DFT results

NbTeS4 (P21/c); vdW-DF3-opt2; formation energy -0.53 eV/atom
wakefieldite (yttrium orthovanadate); r2SCAN+rVV10; formation energy -3.33 eV/atom